r2SCAN+rVV10 gives Na₂PSSe₂ in C2/m an electron density of states mass of 0.70 m_e, an effective density of conduction states at 300 K of 1.5e+19 per cm³, a distance to the next conduction band of 0.73 eV, a hole mass of 1.4 m_e, a hole density of states mass of 2.0 m_e and an effective density of valence states at 300 K of 6.9e+19 per cm³.

DFT-r2SCAN predicts that Au₂SiY in Pnma has a mean Bader charge (Y) of 1.81 e, a mean Bader charge (Au) of -1.00 e and a mean Bader charge (Si) of 0.19 e.

DFT-r2SCAN gives PuNi3-type Ir₃Y an interband ε2 (0.5 eV) of 109, an interband ε2 (0.75 eV) of 65, an interband ε2 (1 eV) of 54, an interband ε2 (1.25 eV) of 50, an interband ε2 (1.5 eV) of 45 and an interband ε2 (2 eV) of 28.

DFT-r2SCAN gives GeInSr in C2/m a bulk modulus of 44 GPa.

DFT-r2SCAN predicts that GeHfPd₅ in P4/mmm has a permittivity at 633 nm (ε1) of 12 and a permittivity at 633 nm (ε2) of 36.

r2SCAN+rVV10 gives C₁₂H₁₀F₃N₃O in P1̄ an elastic constant (C11) of 20.4 GPa, an elastic constant (C12) of 8.7 GPa, an elastic constant (C13) of 6.5 GPa, an elastic constant (C22) of 17.5 GPa, an elastic constant (C23) of 9.8 GPa and an elastic constant (C33) of 22.5 GPa.

DFT-r2SCAN predicts that AgCFeLa₂ in P4/mmm has an interband ε2 (3 eV) of 8.0 and an interband ε2 (5 eV) of 6.5.

r2SCAN+U gives Cl₆CsKU in P3̄1c a site moments (U) of 1.89 μB.

DFT-r2SCAN predicts that La2Y3Sn2 in C2/m has a states at the Fermi level per eV per atom of its element (La 5d) of 0.57, a states at the Fermi level per eV per atom of its element (La 4f) of 0.061, a states at the Fermi level per eV per atom of its element (Y 4d) of 0.67, a states at the Fermi level per eV per atom of its element (Sn 5s) of 0.006 and a states at the Fermi level per eV per atom of its element (Sn 5p) of 0.087.

DFT-r2SCAN predicts that Al₁₁CaMn in C2/m has a largest spin moment within a sphere of 2.70 μB.

DFT-r2SCAN predicts that AuNdPb in P6₃/mmc has a formation energy of -0.70 eV/atom.

r2SCAN shifted to the HSE06 gap predicts that F₆MgRbTl in Imma has an onset of direct absorption at 1 per μm of 5.40 eV, a calculated onset above band gap of 0.38 eV, an onset of direct absorption at 10 per μm of 6.13 eV, a direct absorption at 589 nm of 0.00 per μm and an efficiency of an ideal solar cell 0.5 μm thick by direct absorption of 0.0 %.

r2SCAN+rVV10 predicts that F₂ORu in Immm has a magnetic moment of 0.00 μB/atom.

DFT-r2SCAN predicts that Al₁₂CuMg₁₆ in Cm has a states at the Fermi level per eV per atom of its element (Cu 3d) of 0.065 and a states at the Fermi level per eV per atom of its element (Al 3p) of 0.28.

DFT-HSE06 predicts that CuLiS₄U in Imm2 has a calculated band gap of 1.31 eV.

DFT-r2SCAN predicts that Sc6C2O in C2/m has a states at the Fermi level of 0.55 per eV per atom.